First-principles data

We ran HSE06+D3(BJ) on a two-dimensional (2D) nanosheet of F8MgO2V2 (space group C2/m) (layer count 1) and found that its ionization energy is 11.18 eV.
When a Ti_Al center in CsCl-type AlIr (site fraction 1/16) is calculated with vdW-DF-cx (remark: doubtful: the average over energy may be far from the value at the Fermi level itself, and can even change the other way), the near-Fermi-level density of states (DOS, window half-width ≈ 0.4 eV) is 0.473 states/eV per atom.
When a Te_Se center (3-fold site) in GaMo4Se8 (space group I-4m2) (site fraction 1/16) is calculated with AM05 (remark: doubtful: it includes the strain energy of another functional's geometry), the substitution energy E_sub is 0.95 eV.
When FeNb8 (space group Fmmm) is calculated with r2SCAN meta-GGA, the volume per atom is 17.1 Å3/atom.